Simulation summary

Within r²SCAN, the (010) face of Ho3Pt [#62] is found to have a surface formation energy of 1.1 J/m².